First-principles data

## ceria (CeO2) in Fm-3m, (111) surface, ending in O over Ce, from the bulk band edges
HSE06 results
electron affinity: 3.81 eV
observed: CeO2 (Fm-3m): electron affinity = 4 eV (from conduction band minimum versus vacuum)

## antifluorite Li2O(111) slab, outermost layer Li, subsurface O, from the bulk band edges
HSE06 results
electron affinity: -1.88 eV